| Compound | Space group | Theory | Largest component of the Pockels tensor [pm/V] | Largest product of the cubed refractive index and the Pockels coefficient [pm/V] | Maximum electro-optic figure of merit n³r/ε (ε along the field) [pm/V] |
|---|---|---|---|---|---|
| Li2SrGeS4 | I-42m | r2SCAN | 1.78 | 17.2 | 1.86 |
| monoclinic Cu2SiS3 | Cc | r2SCAN | 3.07 | 69.0 | 7.14 |